| crystal | space group | system | method | result |
|---|---|---|---|---|
| Nb3Si2 | P4/mbm, no. 127 | Zn(Nb) defect (6-fold site), on 1 of 18 sublattice sites | DFT (r2SCAN) | substitutional energy 2.58 eV |
| AgMgSr | Fmmm, no. 69 | - | DFT (LDA) | electronic DOS in a window of about ±0.4 eV centered on the Fermi energy 0.593 states/eV per atom |
| ScZrBi | I4/mmm | Hf substituting for Zr, 1 in 10 | r2SCAN+rVV10 | substitutional energy 0.34 eV |
| Ta2Nb3CN4 | P-6m2 | V substituting for Nb (site 2 of 2), 1 in 12 | mBEEF | substitutional energy 0.34 eV |